Simulation summary

Calculations on tetragonal Co-Pt-Zn compound CoPt4Zn in #123 with r2SCAN yield a C11 of 414 GPa, a C12 of 118 GPa, a C13 of 185 GPa, a C33 of 298 GPa, a C44 of 90.7 GPa and a C66 of 53.6 GPa.